Simulation summary

Within r²SCAN+rVV10, Ac₄TlTe₃ [I4/mmm] is found to have a net spin moment of 0.00 Bohr magnetons per atom.
Within RPBE, the (001) surface plane of In₄IrBa [Pmma] is found to have a DFT (RPBE) adsorption energy for C* of 3.15 eV.